DFT results

1. Pb7Bi3O2 (space group I4/mmm): r²SCAN atomic volume 28.4 Å3/atom
2. C$_3$H$_5$Br$_5$NNb (space group Pna2$_1$): r2SCAN+D3(BJ) enthalpy of formation -0.58 eV per atom
3. BeHg3Se3Te (space group Amm2): r2SCAN-L enthalpy of formation -0.20 eV per atom
4. Bi3SbTe6 (space group R3m): r2SCAN0 calculated E$_{gap}$ 1.46 eV